We ran r2SCAN+rVV10 on a surface Ni atom (bonded to 6 Al and 4 Ni, and to C of the adsorbate; 0.1 Å below the adsorbate-free surface's top heavy atom) beside intact adsorbed CF3COOH on pristine NiAl (110) facet (surface concentration Γ = 1.08 nm⁻²) and found that its d_min(Ni–Al) is 2.40 Å, its length of the longest nickel–aluminum bond is 2.70 Å, its Ni-Ni bond length (min) is 2.74 Å, its length of the longest nickel–nickel bond is 3.02 Å and its Ni(surface)-C(adsorbate) bond distance is 1.96 Å.